Task: estimate the r2SCAN+SOC result for FeMnTa2(110) [#225] (film 4.3 angstroms in thickness).
Answer: work function 4.56 eV

Task: estimate the HSE06 result for Zn3Mg2S4O [#5].
Answer: energy of formation -1.34 eV per atom

Task: estimate the BEEF-vdW result for Ru2Cr(001) [#12] (film 18.1 angstroms in thickness).
Answer: density of states within about 0.2 eV of the Fermi level 1.110 states/eV per atom, spin polarisation near the Fermi level 5.09 % and largest spin moment on one atom 2.040 μB

Q: What does r²SCAN give for the (110) surface of KVCl6 [F-43m] (6.8 Å film)?
A: The ionization potential is 7.47 eV.

Q: What does PET-OMAD-S (machine-learned potential) give for Rh6Ti9Ta [#65] (pair in the close arrangement)?
A: The interaction energy of the pair (negative for attraction) is -0.034 eV.

Task: estimate the rev-vdW-DF2 result for InGa7P5As3 [Pm].
Answer: computed widest gap near the Fermi level 0.738 eV and computed gap between filled and empty levels 0.738 eV

Q: What does HSE06 give for MgBaS2(100) [#59] (film 12.5 angstroms in thickness)?
A: The electron affinity is 1.80 eV.

Q: What does SevenNet-l3i5 (machine-learned potential) give for Sc2SeS [P63/mmc]?
A: The energy of formation is -1.78 eV per atom.

Q: What does HSE06 give for Mn_Ti in Al2CuPtTi2 [#187] (1/16 substitution) (remark: doubtful: the cells may be in different spin or electronic states, so their differences needn't come from the stated change)?
A: The density of states within about 0.4 eV of the Fermi level is 0.390 states/eV per atom, the spin polarisation near the Fermi level is -7.57 % and the net spin moment of the cell is 2.615 μB.

Q: What does r²SCAN give for the (110) surface of CeN [Fm-3m] (8.8 Å film)?
A: The mean distance to the nearest neighbour is 2.363 Å, the distance between the film's outermost nuclei is 7.049 Å and the shortest distance between two atoms is 2.301 Å.

Q: What does HSE12 give for NiPt3(110) [#47] (film 8.8 angstroms in thickness)?
A: The computed band gap is 0.00 eV.

Task: estimate the HSE06 result for MgCaSi2P4(100) [#82] (film 9.5 angstroms in thickness) (remark: doubtful: it includes the strain energy of another functional's geometry).
Answer: surface energy 0.85 J/m²

Q: What does r²SCAN give for Y2PdGe2 [P4/mbm]?
A: The density of states within about 0.4 eV of the Fermi level is 0.553 states/eV per atom.

Q: What does PBEsol give for Zn_Ge in Pt3La3Ge [#2] (1/4 substitution)?
A: The lattice constant a is 4.229 Å, the lattice constant b is 5.889 Å, the lattice constant c is 14.05 Å, the mean distance from the doped site to its 4 nearest neighbours is 2.637 Å and the change in volume per atom is -0.099 %.

Q: What does PBEsol give for YLa2B6 [#166]?
A: The energy of formation is -0.34 eV per atom.

Q: What does MACE-MPA-0 (machine-learned potential) give for In2Te(001) [#12] (film 12.6 angstroms in thickness) (remark: doubtful)?
A: The surface energy is 0.11 J/m².

Q: What does r2SCAN+SOC give for AlLiRb2F6(11-20) [#164] (film 11.7 angstroms in thickness) (remark: doubtful: it includes the strain energy of another functional's geometry)?
A: The surface energy is 0.33 J/m².

Task: estimate the PBEsol result for Pt_Ir in A15 IrV3 [#223] (with 25% platinum).
Answer: density of states within about 0.4 eV of the Fermi level 0.904 states/eV per atom

Q: What does PET-OMAD-S (machine-learned potential) give for Nb_Zr in ZrPbO3 [#74] (1/6 substitution)?
A: The substitution energy is 2.27 eV.

Q: What does vdW-DF-cx give for Sb substituting for S (next to 3 Zr) in ZrSnS2Se2 [P3m1] (1 in 8) (remark: doubtful: it includes the strain energy of another functional's geometry)?
A: The substitution energy is 3.04 eV.

Q: What does optB86b-vdW give for Mg3Ge2 [#96]?
A: The density of states within about 0.4 eV of the Fermi level is 0.321 states/eV per atom.

Q: What does HSE06 give for W substituting for V in NiVO4 [Imma] (1 in 6)?
A: The computed widest gap near the Fermi level is 0.496 eV, the computed gap between filled and empty levels is 0.000 eV, the net spin moment of the cell is 7 μB and the largest spin moment on one atom is 1.364 μB.

Q: What does N12 give for Cu_Ag (next to 6 Ag, 4 Au and 2 Pt) in Ag2AuPt [#25] (1/16 substitution)?
A: The density of states within about 0.4 eV of the Fermi level is 0.372 states/eV per atom.

Task: estimate the r²SCAN result for Ru substituting for Ag (4-fold site) in Ag6SiSO8 [I41/amd] (1 in 12) (remark: doubtful: the moment doesn't fit the electron count, so bands are partly filled on this k-mesh).
Answer: net spin moment of the cell 3.675 μB and largest spin moment on one atom 2.719 μB

Task: estimate the HSE06+D3 result for a two-dimensional (2D) nanosheet of PtSSe [#12] (layer count 1).
Answer: mean distance to the nearest neighbour 2.409 Å, height between the outermost atoms 2.766 Å, lattice constant a 3.587 Å and lattice constant b 6.212 Å

Q: What does HSE03 give for CoLaSb2(101) [#129] (film 11.9 angstroms in thickness)?
A: The computed band gap is 0.00 eV.

Task: estimate the HSE06 result for a (110)-cut slab of BiCuCa (approximately 9 Å thick, with Mg on the outermost Ca sites).
Answer: ionization potential 4.15 eV

Task: estimate the HSE06 result for the (10-11) surface of Ti2Au2C [R-3m] (7.9 Å film).
Answer: computed band gap 0.00 eV

Q: What does HSE06 give for TaTlSe3(010) [#62] (film 7.2 angstroms in thickness)?
A: The computed band gap is 2.36 eV.

Q: What does HSE06 give for Se_S in SnRhS [#2] (1/12 substitution) (remark: doubtful: it includes the strain energy of another functional's geometry)?
A: The substitution energy is 0.11 eV.

Q: What does PBEsol give for ZnPdLa2(010) [#11] (film 9.2 angstroms in thickness)?
A: The computed band gap is 0.00 eV.

Task: estimate the TASK result for Ba2SiSe4 [#11].
Answer: computed band gap 3.83 eV